Simulation summary

crystal  case  theory  remark  log10 of the uptake rate on oxidised Cu over that on HfO2 (150 °C)  log10 of the uptake rate on oxidised Cu over that on HfO2 (250 °C)  log10 of the uptake rate on oxidised Cu over that on HfO2 (350 °C)
Cu2O(100) with 5.6 bridging OH per nm² (a model of copper's native oxide) versus amorphous HfO2 with 6.7 OH per nm²  initial uptake of tetrakis(dimethylamido)hafnium after the inhibitor butylphosphonic acid (100 Pa; a full layer wherever it stays), precursor at 10 Pa  transition-state theory on HSE06-D3(BJ)//r2SCAN+rVV10 (no better than guessing on published processes)  r2SCAN+rVV10 missed its lab check on sticking probabilities; first steps on ideal surfaces, not a film's selectivity; one patch of a glass that a learned potential made; this approach missed its lab check on selectivity; uptake on HfO2 is rough; uptake on oxidised Cu may be too low  -64.3  -51.6  -42.9